Computed values

MgSc4PdCu2 (R-3m), (11-20) face, film thickness 4.7 Å by HSE06 (remark: doubtful: it includes the strain energy of another functional's geometry) → specific surface energy 1.19 J/m²
Ca2CuAu (Cmmm) by r2SCAN → average DOS within approximately ±0.4 eV of the Fermi level 0.622 states/eV per atom, GH 21.55 GPa, modulus of elasticity (Hill average) 56.23 GPa, νH 0.305, longitudinal sound velocity vl (polycrystalline) 3.515 km/s, shear sound speed (polycrystalline) 1.863 km/s
SbS2 (C2/m), two-dimensional crystal, 2-layer by r2SCAN+rVV10 (remark: doubtful) → electron affinity (EA) 3.83 eV
Ca2Ru3CoGe4 (P-4m2), neutral Co on the Ru site (site 2 of 3), supercell size: 30 atoms by r2SCAN → mean radial displacement of the defect's first coordination shell (positive outward) -0.061 Å, largest atomic shift in the host crystal 0.061 Å
Li2PdBr6 (P-31m), two-dimensional crystal, 2-layer by TASK → ionization energy 7.57 eV
Co2PdSi2 (P4/mbm), Bi on the Si site, 1/12 substitution by r2SCAN → a-axis length 6.713 Å, lattice parameter c 2.666 Å, doped-site bond distance d_avg, averaged over the 11 nearest neighbours 2.640 Å, volumetric strain based on volume per atom 4.279 %
TaNb3C5 (Cm) by r2SCAN → atomic volume 12.2 Å³/atom
hexagonal Na3P, neutral P vacancy, supercell of 24 atoms, under phosphorus-rich conditions by PET-OMat-S (machine-learned potential) → defect formation energy 2.24 eV